Simulation summary

Task: estimate the DFT-r2SCAN result for Tl3OBr (Pnma).
Answer: average volume per atom 28.2 Å3/atom

Task: estimate the DFT-HSE06 result for Ca6SiN2Se (P4/mmm, #123).
Answer: magnetic moment per atom 0.00 Bohr magnetons per atom

Task: estimate the r²SCAN+rVV10 result for Sc2NS (P63/mmc, #194).
Answer: average volume per atom 14.2 Å3/atom

Q: What does optB86b-vdW give for Bi2Ca4Te3Br2 (R-3m, #166)?
A: The magnetic moment per atom is 0.00 Bohr magnetons per atom.

Q: What does r²SCAN+rVV10 give for CsSrF3 (cesium strontium fluoride) (I4/mcm, #140)?
A: The average volume per atom is 21.0 Å3/atom.

Q: What does DFT-HSE06 give for Li2TiS3 (C2/c)?
A: The theoretical E_gap is 1.17 eV.

Task: estimate the r²SCAN+rVV10 result for VSeS3 (P-1, #2).
Answer: me* 1.53 m_e

Task: estimate the r²SCAN with independent particles and HSE06's gap, where absorption reaches 1 per μm result for BaTeO3 (P21/m, #11).
Answer: absorption onset (α = 1 μm⁻¹) 3.91 eV